First-principles data

Task: estimate the ωB97M-V//ωB97X-D3(BJ) result for NiH⁻ formation by electron attachment to gas-phase NiHF with loss of a neutral fluorine atom (remark: not checked against measurements; a ground state's spin is unsure).
Answer: 0 K thermochemical threshold energy 3.93 eV

Q: What does hybrid DFT (HSE06) give for interstitial H near the interface of amorphous HfO2 on amorphous Al2O3 (4.5 Å into the amorphous HfO2 from interface 2, bonded to 1 O at charge +1, bonded to 2 Hf at charge -1) (remark: one site in one model; a metastable level; the H stays a proton, with its electrons on the stack's own atoms; this method missed its lab check; includes rebonding)?
A: The vertical charge transition level above the VBM of amorphous HfO2 (charge 0 → +1) is 3.59 eV, the Franck-Condon shift in the final state of the 0 → +1 charge transition is 1.19 eV and the configuration coordinate displacement ΔQ for the +1/0 transition is 5.2 amu^½ Å.

Q: What does PBE0-D3(BJ)/SMD//B3LYP-D4 give for aqueous Si–O scission in a Si(OH)3-OSi(OH)3 cluster used to model SiO2 (H2O as the attacking species, ethylenediamine as the promoter) (microsolvated by 3 extra waters, 1 mol/L etchant, associative route) (remark: this method missed its lab check)?
A: The complexation free energy at 25 °C (reactant complex minus separated reactants) is -13.9 kJ/mol, the Gibbs free energy of the first transition state (Si-O bond formation and H transfer) relative to the separated reactants at 25 °C is 34.0 kJ/mol, the free energy ΔG of the reaction intermediate referenced to infinitely separated reactants (adduct, 25 °C) is 23.1 kJ/mol, the Gibbs energy of the Si–O cleavage transition state (TS2) at 25 °C measured from the reactants at infinite separation is 38.9 kJ/mol and the relative Gibbs energy of the post-reaction complex (25 °C, separated reactants as zero) is -11.7 kJ/mol.

Q: What does r2SCAN+rVV10//rev-vdW-DF2 give for the reaction Ru(PhEt)(chd)* → Ru(cyclo[C(CHCH3)CHCHCHCHCH])(chd)* + H* on Ru(0001) precovered with 1.3 PhEt per nm² (1.59 nm² cell, PhEt: ethylbenzene, chd: 1,3-cyclohexadiene) (remark: the same calculation in rev-vdW-DF2 missed its lab check on clean surfaces' barriers)?
A: The forward activation barrier from the adsorbed reactant is 0.33 eV and the transition-state energy relative to that on the clean surface, both referenced to the gas phase is 0.83 eV.